{"compound": "Ge_3≡Ge• with added OH near the interface of GeO2 on Ge(001)", "system": "1.5 Å into the Ge from interface 2", "method": "HSE", "remark": "one site in one model; shallow levels aren't counted; a lower structure may be missing", "q for all E_F within the Ge band gap [e]": 0.00}